lone W atom adsorbed on Al(111) with both in-plane lattice constants expanded by 1.5% | r2SCAN+rVV10 | shortest adatom–Al bond length at the saddle point of the hop with the lowest activation energy 2.41 Å | hTS of the easiest hop (zero at the clean surface's outermost atom) 1.58 Å | abs(ms) of the adatom from Hirshfeld partitioning, saddle point of the lowest-barrier hop 2.01 μ_B
Cl_1 on clean NiAl(110) | r2SCAN+rVV10 | shortest adatom–Al bond length at the saddle point of the hop with the lowest activation energy 2.33 Å | hTS of the easiest hop (zero at the clean surface's outermost atom) 1.89 Å | Bader charge at the saddle point of the lowest-barrier hop -0.75 e | abs(ms) of the adatom from Hirshfeld partitioning, saddle point of the lowest-barrier hop 0.00 μ_B